Simulation summary

titanium nitride (Ti<sub>4</sub>N<sub>3</sub>) (space group I4/mmm, #139) by r2SCAN => average Bader charge of Ti 1.43 e, average Bader charge of N -1.91 e
Li<sub>2</sub>Pt(OH)<sub>6</sub> (lithium hexahydroxoplatinate(IV)) (space group P-3, #147) by r2SCAN+rVV10 => platinum 5d occupation number per atom 7.7, Pt 5d-band center vs. VBM (occupied states) -3.18 eV, oxygen 2p occupation number per atom 5.0, O 2p-band center vs. VBM (occupied states) -3.70 eV, hydrogen 1s occupation number per atom 0.3, H 1s-band center vs. VBM (occupied states) -6.38 eV